First-principles data

r2SCAN+rVV10, against HSE06's band edges run on triclinic Ca2Bi10O17 [P1, no. 1], sodium interstitial (Na_i) finished: defect's donor level, below the conduction-band bottom = 0.75 eV, defect's acceptor level, above the valence-band top = 2.73 eV, defect's deepest level, from the nearer band edge = 0.75 eV